Calculated properties

Sr2Pt3PdAl4 (space group P-4m2), neutral Pt-on-Al antisite (site 1 of 3), 30-atom cell, from the pure elements by HSE06 (remark: doubtful: it includes the strain energy of another functional's geometry) => defect formation energy 0.73 eV